Simulation summary

InB₃N₃As (R3m) by DFT-r2SCAN (remark: without LO-TO splitting) -> highest phonon wavenumber at q = 0 (without LO–TO splitting) 1246 cm⁻¹